{"formula": "CuInNi2", "sg": "I-4m2", "case": "neutral nickel vacancy defect (v_{Ni}) (site 2 of 2), 32-atom cell, from the pure elements", "xc": "GGA-PBEsol", "defect formation enthalpy ΔH_f [eV]": 0.60}
{"formula": "AuInTe2", "sg": "Pbcn", "case": "neutral tellurium vacancy defect (v_{Te}), 32-atom cell, from the pure elements", "xc": "r²SCAN+D3(BJ)", "defect formation enthalpy ΔH_f [eV]": 1.62}
{"formula": "Ge4NiPt4Ru", "sg": "Amm2", "case": "neutral carbon interstitial (C_{i}), 30-atom cell, from the pure elements", "xc": "r²SCAN+rVV10", "defect formation enthalpy ΔH_f [eV]": 1.73}
{"formula": "Al2As7GaIn4", "sg": "R3m", "case": "neutral aluminum vacancy defect (v_{Al}) (site 2 of 2), 42-atom cell, from the pure elements", "xc": "HSE", "remark": "doubtful: it includes the strain energy of another functional's geometry", "defect formation enthalpy ΔH_f [eV]": 4.13}
{"formula": "F6HgMn", "sg": "R-3", "case": "neutral manganese vacancy defect (v_{Mn}), 32-atom cell, from the pure elements", "xc": "r²SCAN", "remark": "doubtful", "defect formation enthalpy ΔH_f [eV]": 15.19}
{"formula": "HgMg3Te6Zn2", "sg": "P3m1", "case": "neutral magnesium antisite on the tellurium site (Mg_{Te}) (site 4 of 6), 36-atom cell, from the pure elements", "xc": "r²SCAN", "remark": "doubtful", "defect formation enthalpy ΔH_f [eV]": 5.62}
{"formula": "AuBa2P", "sg": "R-3m", "case": "neutral barium interstitial (Ba_{i}), 28-atom cell, from the pure elements", "xc": "GGA-PBEsol", "remark": "doubtful", "defect formation enthalpy ΔH_f [eV]": 0.05}
{"formula": "Al4Cu3La2Zn", "sg": "P-4m2", "case": "neutral aluminum vacancy defect (v_{Al}) (site 3 of 3), 30-atom cell, from the pure elements", "xc": "r²SCAN+rVV10+SOC", "remark": "doubtful: it includes the strain energy of another functional's geometry", "defect formation enthalpy ΔH_f [eV]": 1.99}
{"formula": "CHf4N4Nb", "sg": "Cm", "case": "neutral oxygen interstitial (O_{i}), 30-atom cell, from the pure elements", "xc": "HSE", "remark": "doubtful: it includes the strain energy of another functional's geometry", "defect formation enthalpy ΔH_f [eV]": -0.40}
{"formula": "Ca2Rh3P", "sg": "R-3m", "case": "neutral Rh-on-Ca antisite, 24-atom cell, from the pure elements", "xc": "r²SCAN", "defect formation enthalpy ΔH_f [eV]": 2.26}
{"formula": "AuCu2La2", "sg": "P4/mbm", "case": "neutral copper vacancy defect (v_{Cu}), 30-atom cell, from the pure elements", "xc": "GGA-PBEsol", "defect formation enthalpy ΔH_f [eV]": 0.24}
{"formula": "As2In6P3Sb", "sg": "P1", "case": "neutral indium vacancy defect (v_{In}) (site 6 of 6), 36-atom cell, from the pure elements", "xc": "GGA-PBEsol", "defect formation enthalpy ΔH_f [eV]": 2.39}